Simulation summary

the gas-phase dissociation MoCl4(NH2) → MoCl3(NH2) + Cl by CCSD(T)//ωB97X-D3(BJ) (remark: not checked against measurements; some of this molecule's thresholds have a large triples correction) => D_0 2.51 eV
vapor-phase elimination of atomic H from SiH2FI to give SiHFI by PBE0-D3(BJ)//ωB97X-D3(BJ) (remark: not checked against measurements) => D_0 3.66 eV
the gas-phase dissociation TiCpCl3 → TiCpCl2 + Cl by ωB97M-V//ωB97X-D3(BJ) (remark: not checked against measurements) => D_0 3.39 eV
gas-phase dissociation SiH3(NMe2) → SiH2(NMe2) + H by B2GP-PLYP-D3(BJ)//ωB97X-D3(BJ) (remark: not checked against measurements) => D_0 3.68 eV
gas-phase dissociation SiEt(OMe)2 → SiEt(OMe) + OCH3 by B2GP-PLYP-D3(BJ)//ωB97X-D3(BJ) (remark: not checked against measurements) => D_0 3.40 eV
vapor-phase elimination of atomic F from AlF(NH2) to give Al(NH2) by CCSD(T)//ωB97X-D3(BJ) (remark: not checked against measurements) => D_0 4.92 eV
reaction SnCl(OH)(g) → SnCl(g) + OH(g) by PBE0-D3(BJ)//ωB97X-D3(BJ) (remark: not checked against measurements) => D_0 3.88 eV
reaction Os(OH)3(g) → Os(OH)2(g) + OH(g) by r2SCAN-D4//ωB97X-D3(BJ) (remark: not checked against measurements; includes a large, rough spin-orbit shift; a ground state's spin is unsure) => D_0 3.59 eV
vapor-phase elimination of atomic Cl from IrCl3(OH) to give IrCl2(OH) by B2GP-PLYP-D3(BJ)//ωB97X-D3(BJ) (remark: not checked against measurements; a ground state's spin is unsure) => D_0 2.33 eV
gas-phase dissociation SnMeI → SnI + CH3 by ωB97M-V//ωB97X-D3(BJ) (remark: not checked against measurements) => D_0 2.30 eV
vapor-phase elimination of atomic F from C2F to give C2, parent molecule: fluoroethynyl radical by ωB97M-V//ωB97X-D3(BJ) (remark: not checked against measurements; unsure, as CCSD(T) disagrees) => D_0 5.04 eV
vapor-phase elimination of atomic H from GeH2 to give GeH by r2SCAN-D4//ωB97X-D3(BJ) (remark: not checked against measurements) => D_0 2.85 eV